Relaxed structures from a DFT study of Ga on P's site at the B core of the 30° Shockley partial in BP (F-43m)

They can include metastable forms and reference structures, such as a clean host or a free molecule. Learned potentials proposed many of the starting structures, and made any amorphous part.

The defect in the dipole's cell (B288GaP287, charge +1, net moment 1 μB), relaxed in r2SCAN:
576
Lattice="17.1489 -15.7539 0.7958 16.2748 15.7539 -0.6512 0 0 12.8304" pbc="T T T"
P 10.002 7.535 -0.254
B 11.874 8.186 -0.165
B 22.995 8.188 -0.191
P 11.889 10.167 -0.155
P 13.77 4.908 -0.106
P 19.337 4.908 -0.08
B 15.624 5.56 -0.084
B 21.175 5.569 -0.118
P 15.606 7.525 -0.1
P 21.156 7.524 -0.132
B 17.46 8.175 -0.093
P 17.465 10.139 -0.074
B 13.763 10.809 -0.09
B 19.316 10.789 -0.089
P 17.547 2.288 -0.011
B 13.818 2.943 -0.05
B 19.382 2.947 -0.033
P 13.807 12.779 -0.032
P 19.34 12.752 -0.039
B 15.682 13.431 0.002
P 10.334 -0.367 0.145
P 15.794 -0.333 0.087
B 12.127 0.313 0.074
B 17.626 0.324 0.07
B 10.367 -2.344 0.242
B 21.477 -2.286 0.214
B 8.578 -5.026 0.38
B 25.268 -4.901 0.435
P 8.579 -3.115 0.374
P 25.263 -2.909 0.384
P 6.719 -5.629 0.47
B 27.15 -2.387 0.611
B 4.903 -2.349 0.571
P 4.955 -0.354 0.702
B 3.172 0.331 0.783
P 32.953 -0.335 0.922
Ga 27.355 -0.333 0.995
B 31.132 0.345 0.953
P 3.362 2.308 0.956
B 5.262 2.949 1.03
P 5.303 4.919 1.099
B 27.619 3.033 1.239
P 27.626 4.975 1.267
B 7.186 5.547 1.253
B 9.066 8.206 1.317
P 9.143 2.239 1.428
P 10.961 4.9 1.419
B 23.938 5.606 1.384
P 23.925 7.548 1.386
P 25.796 2.388 1.451
B 11.002 2.928 1.487
B 22.15 2.962 1.516
P 16.56 4.905 1.53
P 22.109 4.923 1.473
B 12.823 5.56 1.477
B 18.406 5.559 1.522
P 12.811 7.533 1.456
P 18.386 7.519 1.508
B 14.674 8.183 1.497
B 20.231 8.172 1.482
P 20.23 10.127 1.496
P 14.685 10.152 1.516
B 16.547 10.801 1.537
P 7.673 -0.542 1.597
B 20.416 0.33 1.649
P 14.764 2.287 1.58
P 20.323 2.294 1.571
B 16.608 2.942 1.579
P 16.585 12.767 1.593
B 18.443 13.424 1.59
B 16.823 -12.769 1.747
P 13.027 -0.343 1.712
P 18.581 -0.331 1.676
P 24.122 -0.304 1.695
B 9.383 0.29 1.715
B 14.858 0.323 1.681
P 14.965 -13.426 1.756
P 16.867 -10.804 1.807
B 18.728 -10.155 1.823
P 18.744 -8.187 1.847
B 15.037 -7.526 1.845
P 15.022 -5.567 1.833
B 16.867 -4.912 1.822
P 11.289 -2.979 1.848
P 16.825 -2.95 1.776
B 13.113 -2.306 1.789
B 18.669 -2.294 1.774
B 13.192 -10.132 1.857
P 13.192 -8.178 1.875
B 20.607 -7.539 1.887
P 20.599 -5.568 1.871
B 11.32 -4.937 1.888
B 22.461 -4.911 1.927
P 22.431 -2.938 1.864
B 24.293 -2.257 1.923
P 24.349 -8.216 2.025
B 9.498 -7.562 1.973
P 9.491 -5.62 1.977
B 7.648 -2.438 1.965
P 26.221 -5.555 2.085
B 5.798 -4.983 2.096
P 5.809 -3.038 2.126
B 28.1 -4.915 2.225
B 25.755 0.58 2.221
P 28.127 -2.914 2.282
B 6.026 0.294 2.275
B 30.026 -2.298 2.365
P 2.261 -0.343 2.368
B 0.443 0.334 2.41
P 30.157 -0.314 2.511
P 6.213 2.258 2.625
B 28.405 0.478 2.772
P 28.506 2.396 2.83
B 8.13 2.865 2.939
P 8.131 4.868 2.901
B 26.701 5.623 2.895
B 24.843 3.122 3.016
P 24.843 5.022 2.986
B 10.004 5.546 2.988
P 10.002 7.537 2.954
B 11.871 8.193 3.039
B 23.001 8.181 3.016
P 11.961 2.275 3.139
P 23.062 2.331 3.128
P 13.768 4.906 3.101
P 19.341 4.907 3.126
B 15.623 5.56 3.123
B 21.18 5.568 3.087
P 15.606 7.525 3.106
P 21.159 7.523 3.074
B 17.461 8.177 3.113
P 17.468 10.141 3.131
P 11.883 10.178 3.054
B 13.757 10.816 3.116
B 19.321 10.792 3.116
B 23.109 0.35 3.243
P 17.552 2.288 3.194
B 13.813 2.94 3.159
B 19.388 2.945 3.172
P 13.794 12.787 3.178
P 19.355 12.757 3.164
B 15.669 13.434 3.208
P 17.725 -13.436 3.337
P 15.81 -0.332 3.29
P 21.312 -0.323 3.285
B 12.069 0.313 3.303
B 17.644 0.325 3.271
B 19.598 -12.776 3.362
B 14.079 -12.738 3.391
P 14.105 -10.783 3.444
P 19.649 -10.811 3.428
B 15.955 -10.14 3.422
P 15.963 -8.179 3.445
B 17.815 -7.529 3.448
P 17.802 -5.566 3.436
B 14.091 -4.917 3.438
P 14.051 -2.957 3.394
P 19.613 -2.95 3.403
B 15.886 -2.296 3.369
B 21.462 -2.284 3.424
P 10.233 -0.374 3.374
B 21.523 -10.168 3.487
P 21.544 -8.192 3.507
B 12.267 -7.532 3.491
P 12.254 -5.579 3.481
B 19.655 -4.914 3.455
B 10.352 -2.33 3.454
P 10.427 -8.194 3.554
B 23.415 -7.541 3.597
P 23.419 -5.553 3.565
B 8.553 -4.961 3.593
B 25.293 -4.871 3.65
P 8.54 -3.001 3.589
P 25.303 -2.871 3.607
P 6.717 -5.624 3.678
B 4.936 -2.352 3.775
B 27.225 -2.238 3.903
P 5.075 -0.373 3.882
B 3.244 0.322 3.959
B 25.77 0.567 4.015
P 32.916 -0.334 4.13
B 31.083 0.351 4.187
P 3.375 2.302 4.154
B 5.27 2.941 4.226
P 27.452 -0.267 4.259
P 5.308 4.916 4.302
B 27.605 3.07 4.447
P 25.783 2.428 4.538
P 27.62 4.996 4.481
B 7.189 5.547 4.458
B 9.067 8.21 4.525
P 9.118 2.229 4.644
P 10.956 4.894 4.628
B 23.932 5.615 4.621
P 23.923 7.553 4.611
B 10.99 2.919 4.696
B 22.14 2.968 4.736
P 16.561 4.905 4.736
P 22.105 4.927 4.69
B 12.82 5.557 4.683
B 18.407 5.559 4.728
P 12.81 7.531 4.66
P 18.386 7.519 4.714
B 14.674 8.181 4.702
B 20.23 8.17 4.688
P 20.227 10.124 4.705
P 14.686 10.15 4.72
B 16.549 10.8 4.741
P 24.158 -0.267 4.813
P 14.767 2.286 4.784
P 20.316 2.295 4.788
B 16.61 2.943 4.784
P 16.589 12.767 4.793
B 18.448 13.423 4.788
P 13.044 -0.341 4.9
P 18.569 -0.331 4.899
B 14.868 0.323 4.875
B 20.396 0.331 4.879
P 14.955 -13.425 4.973
B 16.818 -12.769 4.958
P 16.864 -10.803 5.017
B 18.727 -10.152 5.032
P 15.021 -5.566 5.043
B 16.866 -4.912 5.031
P 11.293 -2.979 5.048
P 16.822 -2.95 4.986
B 13.117 -2.305 4.99
B 18.665 -2.294 4.985
B 9.276 0.279 4.983
B 13.19 -10.125 5.068
P 13.193 -8.175 5.085
P 18.744 -8.185 5.056
B 15.037 -7.524 5.054
B 20.608 -7.534 5.095
P 20.603 -5.562 5.078
B 11.322 -4.937 5.09
B 22.466 -4.899 5.134
P 22.44 -2.923 5.07
B 24.304 -2.226 5.118
P 24.352 -8.214 5.232
B 9.498 -7.56 5.172
P 9.492 -5.62 5.166
P 26.228 -5.55 5.298
B 5.793 -4.987 5.307
B 7.623 -2.431 5.261
B 28.106 -4.913 5.447
P 5.796 -3.046 5.351
P 28.14 -2.934 5.518
P 2.286 -0.344 5.546
B 5.913 0.312 5.546
B 30.035 -2.303 5.595
B 0.464 0.335 5.593
P 7.613 -0.539 5.662
P 30.154 -0.32 5.791
P 6.189 2.27 5.846
B 28.32 0.37 5.909
P 28.469 2.349 6.011
P 8.127 4.871 6.11
B 26.7 5.624 6.108
B 8.12 2.874 6.15
B 24.893 2.988 6.215
P 24.867 4.953 6.198
B 10.003 5.545 6.195
P 10.004 7.534 6.16
B 11.876 8.185 6.247
B 22.994 8.19 6.226
P 11.971 2.276 6.342
P 23.079 2.319 6.334
P 13.771 4.907 6.307
P 19.336 4.909 6.335
B 15.625 5.56 6.329
B 21.173 5.571 6.297
P 15.607 7.524 6.312
P 21.155 7.525 6.283
B 17.461 8.175 6.32
P 17.465 10.139 6.338
P 11.893 10.162 6.26
B 13.767 10.805 6.324
B 19.316 10.789 6.324
B 23.211 0.361 6.429
P 17.546 2.288 6.404
B 13.819 2.942 6.364
B 19.38 2.948 6.382
P 13.815 12.772 6.385
P 19.339 12.752 6.373
B 15.688 13.429 6.415
P 17.733 -13.437 6.54
P 15.794 -0.333 6.501
P 21.37 -0.319 6.483
B 12.128 0.313 6.489
B 17.625 0.325 6.484
B 14.051 -12.759 6.603
B 19.605 -12.779 6.563
P 19.652 -10.813 6.632
B 15.948 -10.147 6.631
P 17.803 -5.566 6.643
B 14.087 -4.916 6.647
P 14.046 -2.956 6.603
P 19.617 -2.946 6.609
B 15.881 -2.296 6.578
B 21.468 -2.282 6.63
P 10.335 -0.368 6.56
P 14.095 -10.796 6.653
B 21.526 -10.171 6.692
P 15.961 -8.183 6.653
P 21.545 -8.194 6.713
B 12.264 -7.532 6.701
B 17.814 -7.531 6.655
P 12.248 -5.578 6.69
B 19.656 -4.912 6.662
B 10.367 -2.344 6.658
P 10.42 -8.187 6.767
B 23.415 -7.542 6.803
P 23.417 -5.552 6.772
B 8.578 -5.026 6.796
P 8.579 -3.115 6.79
P 25.291 -2.865 6.82
P 6.718 -5.628 6.886
B 25.287 -4.869 6.857
B 4.903 -2.35 6.984
B 27.207 -2.253 7.128
P 4.955 -0.355 7.111
B 3.173 0.332 7.191
P 32.97 -0.338 7.33
B 31.16 0.338 7.371
P 3.362 2.308 7.369
B 5.263 2.949 7.443
P 27.364 -0.285 7.51
P 5.304 4.919 7.514
B 27.6 3.031 7.661
P 27.62 4.973 7.686
B 7.186 5.547 7.667
B 9.068 8.205 7.73
P 9.143 2.238 7.843
P 25.77 2.4 7.848
P 10.962 4.897 7.833
B 23.932 5.616 7.807
P 23.922 7.554 7.806
B 11.002 2.926 7.901
B 22.141 2.969 7.935
P 16.56 4.906 7.945
P 22.105 4.928 7.892
B 12.825 5.556 7.89
B 18.406 5.56 7.938
P 12.814 7.525 7.867
P 18.386 7.52 7.923
B 14.677 8.178 7.911
B 20.231 8.172 7.898
P 14.69 10.145 7.929
P 20.23 10.127 7.911
P 7.672 -0.542 8.01
P 14.764 2.287 7.995
P 20.318 2.296 7.989
B 16.608 2.943 7.995
B 16.551 10.797 7.951
P 16.591 12.763 8.007
B 18.448 13.422 8.003
P 13.028 -0.342 8.127
P 18.576 -0.33 8.094
P 24.076 -0.277 8.098
B 9.383 0.29 8.129
B 14.859 0.324 8.097
B 20.405 0.333 8.069
P 14.971 -13.432 8.17
B 16.826 -12.77 8.161
P 16.868 -10.806 8.222
B 18.729 -10.154 8.238
P 15.021 -5.568 8.249
B 16.865 -4.913 8.238
P 16.823 -2.95 8.192
B 13.113 -2.305 8.204
B 18.666 -2.294 8.19
B 13.186 -10.135 8.276
P 13.191 -8.181 8.292
P 18.745 -8.187 8.262
B 15.036 -7.528 8.261
B 20.607 -7.537 8.302
P 20.6 -5.566 8.285
B 11.32 -4.936 8.305
B 22.46 -4.905 8.341
P 11.289 -2.978 8.265
P 22.428 -2.932 8.278
B 24.281 -2.236 8.335
P 24.351 -8.215 8.439
B 9.496 -7.558 8.394
P 9.49 -5.617 8.395
B 7.647 -2.437 8.38
B 25.765 0.535 8.408
P 26.231 -5.557 8.5
B 5.797 -4.982 8.512
P 5.808 -3.038 8.541
B 28.115 -4.93 8.647
P 28.158 -2.957 8.711
B 6.023 0.294 8.689
B 30.058 -2.318 8.791
P 2.274 -0.345 8.779
B 0.464 0.331 8.818
P 30.253 -0.338 8.956
B 28.477 0.334 9.027
P 6.212 2.257 9.04
P 28.519 2.329 9.199
P 8.131 4.866 9.315
B 26.7 5.617 9.311
B 8.13 2.864 9.353
B 24.843 3.113 9.414
P 24.842 5.015 9.402
B 10.004 5.542 9.402
P 10.004 7.531 9.367
B 23 8.182 9.435
P 23.06 2.332 9.543
P 13.768 4.906 9.517
P 19.34 4.908 9.543
B 15.623 5.559 9.539
B 21.179 5.569 9.505
P 15.607 7.524 9.522
P 21.158 7.524 9.492
B 11.877 8.176 9.453
B 17.461 8.176 9.529
P 11.895 10.148 9.463
P 17.469 10.14 9.547
B 13.766 10.799 9.533
B 19.322 10.792 9.533
B 23.099 0.352 9.65
P 11.961 2.275 9.554
P 17.552 2.289 9.612
B 13.813 2.94 9.575
B 19.388 2.947 9.59
P 13.811 12.766 9.595
P 19.356 12.756 9.58
B 15.684 13.426 9.626
P 15.81 -0.332 9.708
P 21.31 -0.32 9.707
B 12.068 0.313 9.718
B 17.644 0.325 9.691
P 17.73 -13.438 9.75
B 14.077 -12.762 9.802
B 19.601 -12.777 9.776
P 19.65 -10.811 9.842
B 15.952 -10.147 9.837
P 14.051 -2.957 9.81
P 19.611 -2.951 9.817
B 15.886 -2.296 9.785
B 21.457 -2.284 9.838
P 10.233 -0.374 9.79
P 14.103 -10.8 9.857
B 21.524 -10.169 9.901
P 15.961 -8.184 9.859
P 21.543 -8.193 9.921
B 12.266 -7.534 9.907
B 17.814 -7.532 9.862
P 12.253 -5.58 9.897
P 17.8 -5.568 9.85
B 14.091 -4.918 9.853
B 19.653 -4.915 9.869
B 10.351 -2.329 9.87
P 10.427 -8.198 9.972
B 23.415 -7.544 10.01
P 23.418 -5.556 9.976
B 8.552 -4.96 10.01
P 8.539 -2.999 10.006
P 25.304 -2.881 10.011
P 6.716 -5.623 10.096
B 25.292 -4.88 10.057
B 4.937 -2.352 10.191
B 27.236 -2.277 10.3
P 5.076 -0.373 10.299
B 25.817 0.522 10.297
B 3.246 0.321 10.377
P 32.964 -0.341 10.549
P 27.503 -0.308 10.576
B 31.161 0.331 10.583
P 3.375 2.301 10.569
B 5.269 2.94 10.641
P 5.307 4.914 10.716
B 27.622 3.021 10.834
P 25.801 2.38 10.909
P 27.628 4.966 10.884
B 7.188 5.543 10.872
B 9.065 8.2 10.937
P 10.956 4.894 11.043
B 23.938 5.604 11.037
P 23.925 7.547 11.028
P 9.117 2.229 11.059
B 10.989 2.919 11.112
P 22.107 4.924 11.107
B 12.821 5.555 11.101
B 18.406 5.559 11.145
P 12.811 7.528 11.078
P 18.385 7.519 11.131
B 14.676 8.178 11.121
B 20.229 8.171 11.105
P 14.688 10.146 11.139
P 20.227 10.125 11.122
P 24.195 -0.282 11.193
P 14.767 2.287 11.2
P 20.32 2.295 11.206
B 16.609 2.943 11.201
B 22.146 2.965 11.153
P 16.561 4.906 11.152
B 16.551 10.798 11.16
P 16.592 12.764 11.213
B 18.451 13.423 11.208
P 13.044 -0.341 11.316
P 18.574 -0.331 11.32
B 14.868 0.323 11.292
B 20.404 0.331 11.3
P 14.97 -13.437 11.38
B 16.824 -12.77 11.372
P 16.867 -10.806 11.43
B 18.727 -10.153 11.447
B 16.866 -4.913 11.446
P 16.823 -2.951 11.402
B 13.116 -2.305 11.406
B 18.666 -2.295 11.401
B 9.275 0.279 11.399
B 13.191 -10.137 11.478
P 13.192 -8.182 11.498
P 18.744 -8.186 11.47
B 15.037 -7.528 11.468
B 20.607 -7.537 11.509
P 15.021 -5.568 11.458
P 20.6 -5.565 11.491
B 11.321 -4.938 11.505
B 22.463 -4.906 11.545
P 11.292 -2.979 11.464
P 22.437 -2.93 11.477
B 24.302 -2.245 11.52
P 24.349 -8.219 11.646
B 9.498 -7.563 11.587
P 9.492 -5.622 11.581
P 26.224 -5.563 11.706
B 5.792 -4.987 11.724
B 7.622 -2.431 11.677
B 28.112 -4.949 11.84
P 5.796 -3.045 11.768
P 28.141 -2.98 11.906
B 30.039 -2.318 11.998
P 2.292 -0.345 11.972
B 0.472 0.331 12.017
B 5.911 0.312 11.964
P 7.612 -0.538 12.079
P 30.201 -0.329 12.159
B 28.427 0.361 12.16
P 6.188 2.27 12.263
P 28.486 2.323 12.413
P 8.126 4.871 12.526
B 26.708 5.607 12.512
B 8.12 2.874 12.566
B 24.919 2.944 12.617
P 24.88 4.927 12.607
B 10.002 5.545 12.611
P 23.095 2.307 12.747
B 23.266 0.354 12.837
P 11.97 2.276 12.757
P 21.397 -0.323 12.901
P 17.734 -13.438 12.956
B 14.061 -12.765 13.01
B 19.605 -12.78 12.98
P 19.651 -10.814 13.047
B 15.95 -10.149 13.044
P 14.046 -2.957 13.018
P 19.62 -2.946 13.024
B 15.881 -2.296 12.993
P 14.096 -10.8 13.064
B 21.524 -10.175 13.107
P 15.96 -8.184 13.067
P 21.54 -8.2 13.128
B 12.264 -7.536 13.114
B 17.815 -7.532 13.07
P 12.248 -5.58 13.104
P 17.803 -5.566 13.058
B 14.087 -4.918 13.061
B 19.659 -4.913 13.077
P 10.423 -8.197 13.176
B 23.409 -7.554 13.217
P 23.405 -5.57 13.184
